First-principles data

formula, symmetry, case, functional, remark, result
triclinic RuSi₄P₄, "P1, triclinic", "phosphorus vacancy, Wyckoff site 1a, x = 0.16, y = 0.02, z = 0.32", r2SCAN with HSE06 band edges, -, unpaired-spin count for q = +1 0.00; unpaired-spin count for q = 0 1; unpaired-spin count for q = -1 0.00; unpaired-spin count for q = -2 1; unpaired-spin count for q = -3 0.00
hexagonal Li3P, P63/mmc, "V on Li's site, site 4f at 1/3 2/3 0.58", r2SCAN with HSE06 band edges, -, unpaired-spin count for q = +2 2; unpaired-spin count for q = +1 3; unpaired-spin count for q = 0 4
orthorhombic Ba₄Ti₃O₁₀, "Fmm2, orthorhombic", "nitrogen-for-oxygen substitution, 8d: 0.24, 0, 0.27", r2SCAN with HSE06 band edges, -, unpaired-spin count for q = +1 2; unpaired-spin count for q = 0 1; unpaired-spin count for q = -1 0.00
monoclinic La₃ONS₂, "C2/m, monoclinic", "antisite nitrogen on the sulfur sublattice, Wyckoff position 4i (0.21, 0, 0.16)", r2SCAN with HSE06 band edges, further charges may be stable, unpaired-spin count for q = 0 1; unpaired-spin count for q = -1 0.00
MgGa2Se2S2, R-3m, Eu on Mg's site, r2SCAN+rVV10 with HSE06 band edges, -, unpaired-spin count for q = +1 6; unpaired-spin count for q = 0 7
rutile SnO₂, "P4₂/mnm, tetragonal", silicon at an interstitial site, r2SCAN with HSE06 band edges, further charges may be stable, unpaired-spin count for q = +4 0.00; unpaired-spin count for q = +3 1
tetragonal HfZr₃O₈, "I4̄2m, tetragonal", niobium-for-hafnium substitution, r2SCAN with HSE06 band edges, -, unpaired-spin count for q = +1 0.00; unpaired-spin count for q = 0 1; unpaired-spin count for q = -1 2
ferroelectric LiNbO3, R3c, Ti on Li's site, r2SCAN with HSE06 band edges, further charges may be stable, unpaired-spin count for q = +3 0.00; unpaired-spin count for q = +2 1; unpaired-spin count for q = +1 2
orthorhombic ZnSnAsP, "I2₁2₁2₁, orthorhombic", zinc vacancy, r2SCAN with HSE06 band edges, further charges may be stable, unpaired-spin count for q = +1 1; unpaired-spin count for q = 0 0.00; unpaired-spin count for q = -2 0.00
tetragonal ThNI, "P4/nmm, tetragonal", tellurium-for-iodine substitution, r2SCAN+rVV10 with HSE06 band edges, -, unpaired-spin count for q = +3 0.00; unpaired-spin count for q = 0 1; unpaired-spin count for q = -1 0.00
Lu(SeO3)F, P21/m, "Cl on O's site, site 2e at 0.08 0.25 0.47", r2SCAN with HSE06 band edges, -, unpaired-spin count for q = +1 0.00; unpaired-spin count for q = 0 1; unpaired-spin count for q = -1 0.00
monoclinic AgZnInTe₃, "Cm, monoclinic", zinc vacancy, r2SCAN+rVV10 with HSE06 band edges, further charges may be stable, unpaired-spin count for q = -1 1; unpaired-spin count for q = -2 0.00
triclinic AgP₁₅, "P1̄, triclinic", "carbon-for-phosphorus substitution, Wyckoff position 2i (0.12, 0.65, 0.64)", r2SCAN+rVV10 with HSE06 band edges, -, unpaired-spin count for q = 0 1; unpaired-spin count for q = -1 0.00
dolomite CaMg(CO₃)₂, -, interstitial calcium, r2SCAN with HSE06 band edges, further charges may be stable, unpaired-spin count for q = +2 0.00; unpaired-spin count for q = +1 1; unpaired-spin count for q = 0 0.00
triclinic C₁₇H₁₅N₃O₄S, "P1̄, triclinic", "hydrogen vacancy, Wyckoff position 2i (0.18, 0.68, 0.92)", r2SCAN+rVV10 with HSE06 band edges, -, unpaired-spin count for q = +1 0.00; unpaired-spin count for q = 0 1
orthorhombic Cu₂SiSeS₂, "Imm2, orthorhombic", nitrogen-for-sulfur substitution, r2SCAN with HSE06 band edges, further charges may be stable, unpaired-spin count for q = 0 1; unpaired-spin count for q = -1 0.00
monoclinic Ag₂CdSiTeSe₃, "Cm, monoclinic", nickel-for-cadmium substitution, r2SCAN+rVV10 with HSE06 band edges, -, unpaired-spin count for q = 0 2; unpaired-spin count for q = -1 1
hafnon (HfSiO₄), -, oxygen vacancy, r2SCAN with HSE06 band edges, further charges may be stable, unpaired-spin count for q = +2 0.00; unpaired-spin count for q = +1 1; unpaired-spin count for q = 0 0.00
rhombohedral Al₃O₃N, "R3̄m, rhombohedral", nitrogen vacancy, r2SCAN with HSE06 band edges, further charges may be stable, unpaired-spin count for q = +3 0.00; unpaired-spin count for q = +2 1; unpaired-spin count for q = +1 0.00; unpaired-spin count for q = 0 1
monoclinic Cu₂Ga₂SeS₃, "C2, monoclinic", "nitrogen-for-sulfur substitution, on the 2b lattice site at 0, 0.24, 0.5", r2SCAN with HSE06 band edges, further charges may be stable, unpaired-spin count for q = 0 1; unpaired-spin count for q = -1 0.00
orthorhombic Zn₂BeO₃, "Imm2, orthorhombic", "oxygen vacancy, on the 2b lattice site at 0, 0.5, 0.3", r2SCAN with HSE06 band edges, further charges may be stable, unpaired-spin count for q = +2 0.00; unpaired-spin count for q = +1 1; unpaired-spin count for q = 0 0.00
rhombohedral ScInSe₂, "R3m, rhombohedral", antisite scandium on the indium sublattice, r2SCAN+rVV10 with HSE06 band edges, further charges may be stable, unpaired-spin count for q = +1 1; unpaired-spin count for q = 0 0.00
triclinic NbSe₂Cl₂, "P1̄, triclinic", "chlorine vacancy, Wyckoff position 2i (0.42, 0.85, 0.22)", r2SCAN+rVV10 with HSE06 band edges, -, unpaired-spin count for q = +1 0.00; unpaired-spin count for q = 0 1; unpaired-spin count for q = -1 0.00
triclinic SrSi₇P₁₀, "P1, triclinic", "phosphorus vacancy, Wyckoff site 1a, x = 0.55, y = 0.16, z = 0.91", r2SCAN with HSE06 band edges, -, unpaired-spin count for q = +1 0.00; unpaired-spin count for q = 0 1; unpaired-spin count for q = -1 0.00